Relaxed structures from a DFT study of Hf(CH3O)(MeCp)2(CH3)(NH) adsorbed on Hf/N-terminated HfN(100)

They can include metastable forms and reference structures, such as a clean host or a free molecule. Learned potentials proposed many of the starting structures, and made any amorphous part.

A slab (C14H21Hf61N61O), relaxed in rev-vdW-DF2 with the first 60 atoms held:
158
Lattice="13.205 0 0 -6.2141 11.6514 0 0 0 27.5" pbc="T T F"
N 0.01 0 6
Hf 8.166 0.388 6
N 3.117 0.777 6
Hf 11.273 1.165 6
N 6.224 1.554 6
Hf 1.175 1.942 6
N 9.331 2.33 6
Hf 4.282 2.719 6
N -0.767 3.107 6
Hf 7.389 3.495 6
N 2.34 3.884 6
Hf 10.496 4.272 6
N 5.447 4.661 6
Hf 0.398 5.049 6
N 8.554 5.437 6
Hf 3.505 5.826 6
N -1.544 6.214 6
Hf 6.613 6.603 6
N 1.563 6.991 6
Hf -3.485 7.379 6
N 4.671 7.768 6
Hf -0.378 8.156 6
N 7.778 8.544 6
Hf 2.729 8.933 6
N -2.32 9.321 6
Hf 5.836 9.71 6
N 0.787 10.098 6
Hf -4.262 10.486 6
N 3.894 10.875 6
Hf -1.155 11.263 6
Hf 0.01 0 8.265
N 8.166 0.388 8.265
Hf 3.117 0.777 8.265
N 11.273 1.165 8.265
Hf 6.224 1.554 8.265
N 1.175 1.942 8.265
Hf 9.331 2.33 8.265
N 4.282 2.719 8.265
Hf -0.767 3.107 8.265
N 7.389 3.495 8.265
Hf 2.34 3.884 8.265
N 10.496 4.272 8.265
Hf 5.447 4.661 8.265
N 0.398 5.049 8.265
Hf 8.554 5.437 8.265
N 3.505 5.826 8.265
Hf -1.544 6.214 8.265
N 6.613 6.603 8.265
Hf 1.563 6.991 8.265
N -3.485 7.379 8.265
Hf 4.671 7.768 8.265
N -0.378 8.156 8.265
Hf 7.778 8.544 8.265
N 2.729 8.933 8.265
Hf -2.32 9.321 8.265
N 5.836 9.71 8.265
Hf 0.787 10.098 8.265
N -4.262 10.486 8.265
Hf 3.894 10.875 8.265
N -1.155 11.263 8.265
Hf 8.149 0.403 10.52
Hf 11.273 1.168 10.533
Hf 1.172 1.942 10.528
Hf 4.311 2.726 10.513
Hf 7.372 3.495 10.547
Hf 10.478 4.277 10.535
Hf 0.396 5.05 10.526
Hf 3.523 5.819 10.533
Hf 6.621 6.581 10.54
Hf -3.502 7.365 10.522
Hf -0.374 8.154 10.524
Hf 2.729 8.931 10.53
Hf 5.842 9.706 10.534
Hf -4.27 10.483 10.532
Hf -1.14 11.286 10.514
N 0.008 0.001 10.56
N 3.123 0.784 10.576
N 6.225 1.559 10.586
N 9.323 2.334 10.589
N -0.775 3.111 10.565
N 2.35 3.881 10.576
N 5.45 4.66 10.609
N 8.546 5.428 10.604
N -1.552 6.216 10.556
N 1.572 6.985 10.562
N 4.678 7.762 10.565
N 7.776 8.533 10.558
N -2.319 9.324 10.577
N 0.786 10.104 10.566
N 3.889 10.879 10.574
Hf 0.008 0.005 12.714
Hf 3.105 0.779 12.713
Hf 9.341 2.324 12.739
N 4.254 2.731 12.749
Hf -0.764 3.109 12.716
Hf 2.322 3.886 12.711
Hf -1.521 6.212 12.699
Hf 1.561 6.994 12.712
Hf 4.665 7.77 12.71
Hf 7.773 8.562 12.729
Hf -2.314 9.319 12.708
Hf 0.797 10.085 12.708
Hf 3.899 10.87 12.717
N 8.174 0.382 12.807
N 10.505 4.274 12.844
N 3.503 5.82 12.838
N 6.606 6.602 12.82
N -3.474 7.404 12.77
N -1.163 11.246 12.79
N 11.271 1.165 12.86
Hf 6.217 1.536 12.944
N 1.178 1.944 12.864
N 7.394 3.485 12.853
Hf 5.449 4.648 12.898
N 0.399 5.05 12.862
Hf 8.564 5.453 12.858
N -0.377 8.16 12.854
N 2.729 8.933 12.865
N 5.832 9.713 12.858
N -4.255 10.489 12.855
H -3.343 6.322 14.789
N 5.894 1.492 15.009
H 6.933 8.32 15.014
O 5.549 4.545 15.106
H -4.517 8.748 15.221
H 5.506 0.592 15.308
C 8.997 5.945 15.341
H 5.211 6.599 15.303
H 8.825 1.788 15.478
H 3.773 5.552 15.563
C 4.862 5.635 15.729
C 7.819 8.247 15.694
H 9.701 3.885 15.819
C 9.015 4.702 16.024
C 8.124 6.834 16.066
Hf 6.375 2.899 16.343
C 8.376 1.775 16.5
H 7.544 8.866 16.562
H 8.194 0.706 16.709
H 5.068 5.676 16.806
H 3.699 1.34 16.921
C 8.113 4.786 17.104
C 7.599 6.125 17.138
H 9.158 2.129 17.193
C 4.431 1.852 17.54
H 3.656 3.946 17.567
C 4.417 3.231 17.867
H 8.104 4.089 17.941
H 6.905 6.524 17.878
H 5.904 0.242 18.032
C 5.587 1.279 18.122
C 5.563 3.5 18.665
C 6.292 2.291 18.833
H 5.839 4.465 19.085
H 8.149 1.298 19.304
C 7.492 2.083 19.703
H 8.086 3.002 19.813
H 7.178 1.777 20.715

A slab (C14H21Hf61N61O), relaxed in rev-vdW-DF2 with the first 60 atoms held:
158
Lattice="13.205 0 0 -6.2141 11.6514 0 0 0 27.5" pbc="T T F"
N 0.01 0 6
Hf 8.166 0.388 6
N 3.117 0.777 6
Hf 11.273 1.165 6
N 6.224 1.554 6
Hf 1.175 1.942 6
N 9.331 2.33 6
Hf 4.282 2.719 6
N -0.767 3.107 6
Hf 7.389 3.495 6
N 2.34 3.884 6
Hf 10.496 4.272 6
N 5.447 4.661 6
Hf 0.398 5.049 6
N 8.554 5.437 6
Hf 3.505 5.826 6
N -1.544 6.214 6
Hf 6.613 6.603 6
N 1.563 6.991 6
Hf -3.485 7.379 6
N 4.671 7.768 6
Hf -0.378 8.156 6
N 7.778 8.544 6
Hf 2.729 8.933 6
N -2.32 9.321 6
Hf 5.836 9.71 6
N 0.787 10.098 6
Hf -4.262 10.486 6
N 3.894 10.875 6
Hf -1.155 11.263 6
Hf 0.01 0 8.265
N 8.166 0.388 8.265
Hf 3.117 0.777 8.265
N 11.273 1.165 8.265
Hf 6.224 1.554 8.265
N 1.175 1.942 8.265
Hf 9.331 2.33 8.265
N 4.282 2.719 8.265
Hf -0.767 3.107 8.265
N 7.389 3.495 8.265
Hf 2.34 3.884 8.265
N 10.496 4.272 8.265
Hf 5.447 4.661 8.265
N 0.398 5.049 8.265
Hf 8.554 5.437 8.265
N 3.505 5.826 8.265
Hf -1.544 6.214 8.265
N 6.613 6.603 8.265
Hf 1.563 6.991 8.265
N -3.485 7.379 8.265
Hf 4.671 7.768 8.265
N -0.378 8.156 8.265
Hf 7.778 8.544 8.265
N 2.729 8.933 8.265
Hf -2.32 9.321 8.265
N 5.836 9.71 8.265
Hf 0.787 10.098 8.265
N -4.262 10.486 8.265
Hf 3.894 10.875 8.265
N -1.155 11.263 8.265
Hf 8.177 0.39 10.529
Hf 11.273 1.165 10.482
Hf 1.171 1.937 10.534
Hf 4.287 2.728 10.529
Hf 7.396 3.519 10.533
Hf 10.476 4.277 10.535
Hf 0.398 5.044 10.532
Hf 3.52 5.825 10.54
Hf 6.62 6.576 10.546
Hf -3.497 7.36 10.52
Hf -0.373 8.157 10.527
Hf 2.738 8.936 10.539
Hf 5.831 9.71 10.534
Hf -4.268 10.487 10.534
Hf -1.154 11.262 10.526
N 3.119 0.781 10.571
N 6.233 1.561 10.576
N 9.33 2.333 10.591
N -0.777 3.107 10.587
N 2.34 3.881 10.559
N 5.449 4.659 10.574
N 8.556 5.438 10.591
N -1.547 6.21 10.576
N 1.571 6.99 10.566
N 4.679 7.765 10.575
N 7.773 8.539 10.568
N -2.325 9.311 10.572
N 0.793 10.102 10.569
N 3.897 10.879 10.588
N -6.21 11.649 10.576
N 11.263 1.17 12.646
Hf 3.111 0.764 12.719
Hf 6.227 1.54 12.71
Hf 2.33 3.885 12.705
Hf -1.526 6.217 12.717
Hf 1.564 6.991 12.717
Hf 4.669 7.783 12.741
Hf 7.786 8.556 12.711
Hf -2.313 9.329 12.717
Hf 0.791 10.09 12.718
Hf -0.005 0.013 12.755
N 8.163 0.388 12.815
N 1.176 1.94 12.849
Hf 9.356 2.318 12.77
N 4.281 2.704 12.823
Hf -0.771 3.086 12.758
N 7.397 3.475 12.825
N 10.5 4.28 12.819
Hf 5.436 4.643 12.815
N 3.5 5.826 12.846
N 6.605 6.61 12.841
N -3.473 7.393 12.792
N 5.841 9.711 12.822
Hf 3.91 10.897 12.788
N 0.398 5.046 12.866
Hf 8.551 5.444 12.944
N -0.378 8.156 12.857
N 2.733 8.941 12.869
N -4.264 10.486 12.871
N -1.152 11.261 12.858
O 5.349 4.569 15.098
N 8.502 5.646 15.084
H 3.734 3.268 15.216
H 4.779 7.379 15.189
H 6.203 8.482 15.159
C 12.103 0.473 15.355
C 12.041 1.887 15.381
C 10.667 2.263 15.449
C 4.552 11.62 15.401
H 7.914 0.157 15.498
C 9.878 1.084 15.5
H -0.306 2.559 15.489
H 3.347 5.011 15.496
H 9.432 5.609 15.512
H 6.795 11.519 15.48
H 7.882 1.932 15.646
H 10.287 3.278 15.585
H 4.282 10.583 15.626
C 4.087 4.209 15.674
C 5.694 7.704 15.755
C 8.439 1.022 15.932
Hf 6.779 5.714 16.047
H 5.295 8.217 16.646
H 4.182 4.049 16.757
H 8.374 0.932 17.031
H 8.552 3.695 17.683
C 7.872 4.506 17.936
H 9.212 6.296 17.983
H 5.901 3.459 18.119
C 8.219 5.87 18.102
C 6.47 4.388 18.154
H 4.135 6.854 18.22
C 5.942 5.675 18.449
C 7.033 6.59 18.394
H 6.964 7.662 18.564
H 3.856 5.158 18.681
C 4.528 6.016 18.815
H 4.465 6.315 19.872

A slab (C14H21Hf61N61O), relaxed in rev-vdW-DF2 with the first 60 atoms held:
158
Lattice="13.205 0 0 -6.2141 11.6514 0 0 0 27.5" pbc="T T F"
N 0.01 0 6
Hf 8.166 0.388 6
N 3.117 0.777 6
Hf 11.273 1.165 6
N 6.224 1.554 6
Hf 1.175 1.942 6
N 9.331 2.33 6
Hf 4.282 2.719 6
N -0.767 3.107 6
Hf 7.389 3.495 6
N 2.34 3.884 6
Hf 10.496 4.272 6
N 5.447 4.661 6
Hf 0.398 5.049 6
N 8.554 5.437 6
Hf 3.505 5.826 6
N -1.544 6.214 6
Hf 6.613 6.603 6
N 1.563 6.991 6
Hf -3.485 7.379 6
N 4.671 7.768 6
Hf -0.378 8.156 6
N 7.778 8.544 6
Hf 2.729 8.933 6
N -2.32 9.321 6
Hf 5.836 9.71 6
N 0.787 10.098 6
Hf -4.262 10.486 6
N 3.894 10.875 6
Hf -1.155 11.263 6
Hf 0.01 0 8.265
N 8.166 0.388 8.265
Hf 3.117 0.777 8.265
N 11.273 1.165 8.265
Hf 6.224 1.554 8.265
N 1.175 1.942 8.265
Hf 9.331 2.33 8.265
N 4.282 2.719 8.265
Hf -0.767 3.107 8.265
N 7.389 3.495 8.265
Hf 2.34 3.884 8.265
N 10.496 4.272 8.265
Hf 5.447 4.661 8.265
N 0.398 5.049 8.265
Hf 8.554 5.437 8.265
N 3.505 5.826 8.265
Hf -1.544 6.214 8.265
N 6.613 6.603 8.265
Hf 1.563 6.991 8.265
N -3.485 7.379 8.265
Hf 4.671 7.768 8.265
N -0.378 8.156 8.265
Hf 7.778 8.544 8.265
N 2.729 8.933 8.265
Hf -2.32 9.321 8.265
N 5.836 9.71 8.265
Hf 0.787 10.098 8.265
N -4.262 10.486 8.265
Hf 3.894 10.875 8.265
N -1.155 11.263 8.265
Hf 8.159 0.385 10.533
Hf 11.29 1.154 10.519
Hf 1.181 1.912 10.512
Hf 4.275 2.7 10.532
Hf 7.386 3.498 10.528
Hf 10.492 4.274 10.527
Hf 0.399 5.048 10.527
Hf 3.512 5.826 10.524
Hf 6.616 6.604 10.533
Hf -3.479 7.398 10.536
Hf -0.387 8.169 10.525
Hf 2.726 8.936 10.533
Hf 5.851 9.727 10.521
Hf -4.263 10.504 10.543
Hf -1.177 11.254 10.539
N 0.012 0.001 10.586
N 3.116 0.772 10.609
N 6.217 1.548 10.565
N 9.335 2.325 10.574
N -0.762 3.099 10.574
N 2.338 3.873 10.573
N 5.444 4.653 10.565
N 8.557 5.446 10.566
N -1.542 6.22 10.556
N 1.56 6.993 10.562
N 4.678 7.778 10.571
N 7.784 8.554 10.588
N -2.326 9.328 10.603
N 0.777 10.099 10.56
N 3.898 10.877 10.569
Hf 6.227 1.556 12.711
N 1.187 1.969 12.749
Hf 9.324 2.338 12.718
Hf -0.767 3.115 12.711
Hf 2.342 3.901 12.711
Hf 5.454 4.668 12.713
Hf 8.556 5.432 12.717
Hf -1.542 6.193 12.701
Hf 1.57 6.984 12.706
Hf 4.665 7.76 12.716
Hf 7.773 8.535 12.738
Hf 0.799 10.099 12.73
Hf 3.883 10.872 12.71
N 11.255 1.175 12.797
N 4.277 2.721 12.831
N -3.483 7.37 12.841
N -0.355 8.142 12.775
N 5.83 9.705 12.803
N -1.153 11.268 12.822
Hf 13.199 0.009 12.948
N 8.169 0.394 12.853
Hf 3.105 0.774 12.894
N 7.385 3.498 12.862
N 10.495 4.267 12.86
N 0.402 5.044 12.859
N 3.509 5.825 12.86
N 6.612 6.605 12.86
N 2.734 8.929 12.862
Hf -2.304 9.312 12.853
N -4.272 10.482 12.854
H -1.463 8.029 14.788
N -0.041 0.331 15.012
H 0.567 10.936 15.018
O 3.012 0.682 15.103
H 0.979 9.177 15.223
H 12.265 0.72 15.31
H 5.069 1.01 15.288
C -1.829 8.895 15.348
H 7.208 9.07 15.537
H 4.031 2.454 15.55
C 4.108 1.365 15.718
C 0.487 10.05 15.697
H -3.893 8.208 15.832
C -3.069 8.887 16.034
C -0.929 9.758 16.072
Hf -4.848 11.521 16.353
C 7.217 9.531 16.552
H 1.109 10.318 16.565
H 4.154 1.161 16.795
H 6.154 9.728 16.779
H -0.184 2.562 16.893
C -2.973 9.787 17.117
C -1.629 10.287 17.146
H 7.574 8.755 17.25
C 0.332 1.839 17.521
H 2.427 2.61 17.519
C 1.712 1.856 17.838
H -1.221 10.976 17.887
H -3.665 9.798 17.958
H 11.927 0.378 18.051
C -0.239 0.694 18.128
C 1.985 0.724 18.655
C 0.776 0 18.845
H 2.953 0.453 19.073
H 6.779 9.803 19.353
C 7.564 10.468 19.737
H -4.72 9.878 19.854
H 7.261 10.799 20.744

A slab (C14H21Hf61N61O), relaxed in rev-vdW-DF2 with the first 60 atoms held:
158
Lattice="13.205 0 0 -6.2141 11.6514 0 0 0 27.5" pbc="T T F"
N 0.01 0 6
Hf 8.166 0.388 6
N 3.117 0.777 6
Hf 11.273 1.165 6
N 6.224 1.554 6
Hf 1.175 1.942 6
N 9.331 2.33 6
Hf 4.282 2.719 6
N -0.767 3.107 6
Hf 7.389 3.495 6
N 2.34 3.884 6
Hf 10.496 4.272 6
N 5.447 4.661 6
Hf 0.398 5.049 6
N 8.554 5.437 6
Hf 3.505 5.826 6
N -1.544 6.214 6
Hf 6.613 6.603 6
N 1.563 6.991 6
Hf -3.485 7.379 6
N 4.671 7.768 6
Hf -0.378 8.156 6
N 7.778 8.544 6
Hf 2.729 8.933 6
N -2.32 9.321 6
Hf 5.836 9.71 6
N 0.787 10.098 6
Hf -4.262 10.486 6
N 3.894 10.875 6
Hf -1.155 11.263 6
Hf 0.01 0 8.265
N 8.166 0.388 8.265
Hf 3.117 0.777 8.265
N 11.273 1.165 8.265
Hf 6.224 1.554 8.265
N 1.175 1.942 8.265
Hf 9.331 2.33 8.265
N 4.282 2.719 8.265
Hf -0.767 3.107 8.265
N 7.389 3.495 8.265
Hf 2.34 3.884 8.265
N 10.496 4.272 8.265
Hf 5.447 4.661 8.265
N 0.398 5.049 8.265
Hf 8.554 5.437 8.265
N 3.505 5.826 8.265
Hf -1.544 6.214 8.265
N 6.613 6.603 8.265
Hf 1.563 6.991 8.265
N -3.485 7.379 8.265
Hf 4.671 7.768 8.265
N -0.378 8.156 8.265
Hf 7.778 8.544 8.265
N 2.729 8.933 8.265
Hf -2.32 9.321 8.265
N 5.836 9.71 8.265
Hf 0.787 10.098 8.265
N -4.262 10.486 8.265
Hf 3.894 10.875 8.265
N -1.155 11.263 8.265
Hf 8.158 0.385 10.532
Hf 11.289 1.154 10.518
Hf 1.182 1.912 10.513
Hf 4.274 2.699 10.534
Hf 7.385 3.497 10.528
Hf 10.492 4.274 10.527
Hf 0.4 5.047 10.527
Hf 3.512 5.824 10.524
Hf 6.617 6.604 10.534
Hf -3.48 7.398 10.537
Hf -0.387 8.168 10.523
Hf 2.727 8.935 10.533
Hf 5.852 9.725 10.52
Hf -4.263 10.502 10.545
Hf -1.178 11.254 10.54
N 0.012 0 10.584
N 3.116 0.771 10.611
N 6.216 1.547 10.566
N 9.334 2.325 10.574
N -0.762 3.099 10.573
N 2.338 3.872 10.574
N 5.444 4.653 10.565
N 8.556 5.445 10.567
N -1.542 6.22 10.555
N 1.561 6.993 10.562
N 4.678 7.777 10.571
N 7.784 8.554 10.588
N -2.325 9.327 10.604
N 0.777 10.098 10.56
N 3.898 10.877 10.569
Hf 6.226 1.556 12.711
Hf 9.324 2.338 12.718
Hf -0.767 3.115 12.71
Hf 2.342 3.899 12.712
Hf 5.453 4.666 12.713
Hf 8.556 5.431 12.717
Hf -1.543 6.192 12.7
Hf 1.57 6.983 12.705
Hf 4.665 7.759 12.716
Hf 7.771 8.534 12.743
Hf 0.8 10.101 12.729
Hf 3.883 10.871 12.709
N 11.254 1.175 12.797
N 1.185 1.967 12.752
N 4.276 2.719 12.836
N -3.482 7.368 12.841
N -0.351 8.141 12.764
N 5.827 9.703 12.798
N -1.154 11.267 12.825
Hf 13.196 0.008 12.94
N 8.168 0.394 12.852
Hf 3.103 0.77 12.898
N 7.385 3.497 12.862
N 10.495 4.267 12.86
N 0.402 5.043 12.858
N 3.509 5.824 12.86
N 6.611 6.603 12.859
N 2.734 8.929 12.862
Hf -2.303 9.309 12.855
N -4.273 10.479 12.859
H -1.357 8.021 14.769
N -0.053 0.309 15.007
H 0.543 10.981 15.021
O 2.982 0.653 15.112
H 12.259 0.712 15.308
H 5.024 1.051 15.326
C -1.768 8.859 15.336
H 7.3 9.008 15.329
H 1.024 9.244 15.254
H 3.933 2.453 15.597
C 4.047 1.364 15.75
C 0.492 10.102 15.712
H -3.811 8.093 15.776
C -3.017 8.8 15.999
C -0.916 9.756 16.074
Hf -4.867 11.431 16.328
C 7.242 9.406 16.372
H 6.161 9.555 16.55
H 1.094 10.405 16.583
H 4.086 1.147 16.825
H -0.248 2.415 16.995
H 7.591 8.597 17.035
C -2.976 9.7 17.084
C -1.653 10.254 17.139
C 0.259 1.66 17.59
H 2.345 2.449 17.694
C 1.631 1.67 17.944
H -3.682 9.676 17.913
H -1.286 10.956 17.888
H 11.858 0.153 17.984
C 12.89 0.474 18.109
C 1.894 0.493 18.697
C -5.526 11.399 18.809
H 2.853 0.206 19.124
H 6.688 9.519 19.186
C 7.463 10.162 19.625
H -4.823 9.568 19.726
H 7.139 10.434 20.642
